Task: estimate the DFT-HSE06 result for the (100) surface of Na2PdH4 (space group I4/mmm) (13.1 Å film).
Answer: calculated bandgap energy 3.44 eV